Simulation summary

When Ir5Ta (C2/m, No. 12) (cell parameters taken from TaPt5) is calculated with r2SCAN, the density of states within about 0.2 eV of the Fermi energy is 0.875 states/eV per atom.
When CuInSb (P21/m) is calculated with vdW-DF3-opt2, the density of states within about 0.2 eV of the Fermi energy is 0.408 states/eV per atom.
When Ga4AlN4As (R3m) is calculated with HSE06, the density of states within about 0.2 eV of the Fermi energy is 0.073 states/eV per atom.
We ran AM05 on Ru4TaTi3 (P4/mmm, No. 123) and found that its density of states within about 0.2 eV of the Fermi energy is 0.466 states/eV per atom.
We ran LDA on SrYAl2 (Amm2) and found that its density of states within about 0.2 eV of the Fermi energy is 0.632 states/eV per atom and its average Fermi velocity is 3.121 10⁵ m/s.
When IrNbP (P-62m, No. 189) is calculated with LDA, the density of states within about 0.2 eV of the Fermi energy is 0.689 states/eV per atom.
We ran rSCAN on GaW2C (R3m, No. 160) ((0001) in-plane biaxial strain of +1.2%) and found that its density of states within about 0.2 eV of the Fermi energy is 0.564 states/eV per atom and its average Fermi velocity is 5.062 10⁵ m/s.
We ran r2SCAN+D3(BJ)-ATM on A15 niobium-tin (+1.6% strain along [001], no Poisson relaxation) and found that its density of states within about 0.2 eV of the Fermi energy is 1.282 states/eV per atom, its strain energy per atom is 2.260 meV/atom and its uniaxial stress σ (positive in tension) is 3.104 GPa.
We ran HSE06 on WNbSi (Fmmm, No. 69) (cell parameters taken from HfWSi) and found that its density of states within about 0.2 eV of the Fermi energy is 0.595 states/eV per atom.
When GaPt6Ge (I-42m, No. 121) is calculated with LDA, the density of states within about 0.2 eV of the Fermi energy is 0.542 states/eV per atom.
When Sn2InSb (R3m, No. 160) is calculated with PBEsol, the density of states within about 0.2 eV of the Fermi energy is 0.531 states/eV per atom, the average Fermi velocity is 9.203 10⁵ m/s, the direction-averaged ω_p is 7.310 eV, the in-plane Drude plasma frequency is 6.610 eV, the c-axis Drude plasma frequency is 8.539 eV and the orientationally averaged ρλ figure of merit is 10.54 10⁻¹⁶ Ω m².
We ran r2SCAN on Ag2Ca3 (Immm, No. 71) and found that its density of states within about 0.2 eV of the Fermi energy is 0.704 states/eV per atom, its direction-averaged ω_p is 4.801 eV and its orientationally averaged ρλ figure of merit is 13.86 10⁻¹⁶ Ω m².
When VHfTi2Ge2 (P-4m2, No. 115) is calculated with PBEsol, the density of states within about 0.2 eV of the Fermi energy is 0.830 states/eV per atom, the G_Hill is 39.74 GPa, the Young's modulus (Voigt–Reuss–Hill average) is 109.0 GPa, the single-crystal elastic constant C11 is 163.3 GPa, the single-crystal elastic constant C12 is 158.1 GPa and the single-crystal elastic constant C13 is 85.15 GPa.
We ran r2SCAN on Cu5Ta (Cmmm, No. 65) and found that its density of states within about 0.2 eV of the Fermi energy is 0.550 states/eV per atom.
We ran PBEsol on YHf2N3 (P-3m1) (+1% uniaxial strain along [0001]) and found that its density of states within about 0.2 eV of the Fermi energy is 0.249 states/eV per atom, its strain energy per atom is 1.415 meV/atom and its uniaxial stress σ (positive in tension) is 3.675 GPa.
We ran WC on W6MoTa (P4/mmm, No. 123) (remark: doubtful: the k-mesh, or the interpolation on it, may be too coarse) and found that its density of states within about 0.2 eV of the Fermi energy is 0.391 states/eV per atom.
When Ni4N (Pm-3m) (-2.4% biaxial strain in the (001) plane) is calculated with HSE06 (remark: doubtful: the cells may be in different spin or electronic states, so their differences needn't come from the stated change), the density of states within about 0.2 eV of the Fermi energy is 0.267 states/eV per atom, the electron spin polarization in an energy window around E_F is -20.53 %, the maximum site-projected spin moment is 1.033 Bohr magnetons, the strain energy per atom is -85.18 meV/atom and the average in-plane normal stress (+ tensile, − compressive) is -14.18 GPa.
When Zr3Mg5 (I4/mmm, No. 139) is calculated with MS2, the density of states within about 0.2 eV of the Fermi energy is 1.033 states/eV per atom.
We ran HSE06 on Ca2Cu3Sb (R-3m) (on the lattice of Ca2Pd3Sb) and found that its density of states within about 0.2 eV of the Fermi energy is 0.405 states/eV per atom.
When Co2CaSi2N (I4/mmm, No. 139) is calculated with HSE06, the density of states within about 0.2 eV of the Fermi energy is 0.446 states/eV per atom, the G_Hill is 53.84 GPa, the Young's modulus (Voigt–Reuss–Hill average) is 144.9 GPa, the single-crystal elastic constant C11 is 173.0 GPa, the single-crystal elastic constant C12 is 125.3 GPa and the single-crystal elastic constant C13 is 147.9 GPa.
We ran r2SCAN on Zr4CN2 (I-4m2, No. 119) and found that its density of states within about 0.2 eV of the Fermi energy is 0.603 states/eV per atom.
We ran BEEF-vdW on AlGa2ZnBa (I-4m2, No. 119) and found that its density of states within about 0.2 eV of the Fermi energy is 0.346 states/eV per atom.
We ran SCAN on AlNb4C2P (P-6m2, No. 187) and found that its density of states within about 0.2 eV of the Fermi energy is 0.364 states/eV per atom.
We ran optPBE-vdW on NiCrBaAs2 (I-4m2, No. 119) (P = 4 GPa) and found that its density of states within about 0.2 eV of the Fermi energy is 0.489 states/eV per atom, its electron spin polarization in an energy window around E_F is 64.94 % and its maximum site-projected spin moment is 2.243 Bohr magnetons.